Calculations on the (100) face of tetragonal CaTaNO2 (#140) (10.9 Å film) with WC yield a calculated smallest direct gap of 1.678 eV. Experimentally, bulk CaTaNO2 (perovskite, Pnma) has a band gap of 2.4 eV.